DFT results

Compound	Functional	Remark	Electron injection barrier [eV]	Hole injection barrier [eV]
tetragonal WSi$_2$(001) contact on trirutile Bi$_2$MgO$_6$(100)	r2SCAN+rVV10 with HSE06 band edges	this method failed a lab check: a barrier's change between two metals on one substrate	-0.592	1.66
tetragonal YSi$_2$(001) contact on perovskite CaSnO$_3$(010)	r2SCAN+rVV10 with HSE06 band edges	this method failed a lab check: a barrier's change between two metals on one substrate	-0.0681	4.28
bcc Cr(100) contact on cubic RuSi(100)	r2SCAN+rVV10 with HSE06 band edges	this method failed a lab check: a barrier's change between two metals on one substrate	0.445	0.252
cubic CoSi(100) contact on PbFCl-type CaHBr(001)	r2SCAN+rVV10 with HSE06 band edges	this method failed a lab check: a barrier's change between two metals on one substrate	1.76	3.39